DFT-r2SCAN gives wurtzite gallium(III) phosphide a high-frequency relative permittivity of 9.19, an ionic dielectric constant of 1.93, a refr. index of 3.03, a birefringence of 0.061, a sub-bandgap reflectance of 0.254 and an electronic polarizability of 7.08 Å³ per formula unit. In the lab, GaP (cubic, F-43m) shows an electronic permittivity of 8.8. In the lab, GaP (sphalerite, F-43m) shows a refractive index of 3.2.

DFT-r2SCAN gives ferroelectric orthorhombic hafnium dioxide a highest polar longitudinal optical phonon frequency of 789 cm^-1.

r²SCAN+rVV10 predicts that Cu2BeGeTe4 (space group I-4) has a √⟨u²⟩ per Cartesian component for Cu at 298 K of 0.118 Å, a √⟨u²⟩ per Cartesian component for Be at 298 K of 0.111 Å, a √⟨u²⟩ per Cartesian component for Ge at 298 K of 0.095 Å and a √⟨u²⟩ per Cartesian component for Te at 298 K of 0.096 Å.

HSE06 with spin–orbit coupling gives negative charge carriers (e⁻) in SrZn2Sb2 (space group P-3m1) a maximum power factor divided by relaxation time at 300 K with a Seebeck coefficient magnitude of at least 100 μV/K of 6.5 ×10¹⁰ W/(m K² s), a maximum power factor divided by relaxation time at 600 K with a Seebeck coefficient magnitude of at least 100 μV/K of 14 ×10¹⁰ W/(m K² s) and a maximum power factor divided by relaxation time at 900 K with a Seebeck coefficient magnitude of at least 100 μV/K of 48 ×10¹⁰ W/(m K² s).